Calculated properties

[binary-encounter-Bethe (BEB) theory on G0W0 levels//ωB97X-D3(BJ)] gaseous SnH2(SiH3), name: dihydrido(silyl)tin (remark: not checked against measurements): total electron-impact ionization cross section at 70 eV = 10.1 Å², total electron-impact ionization cross section at 100 eV = 9.14 Å², total electron-impact ionization cross section at 200 eV = 6.52 Å², total electron-impact ionization cross section at 500 eV = 3.52 Å², total electron-impact ionization cross section at 1000 eV = 2.06 Å²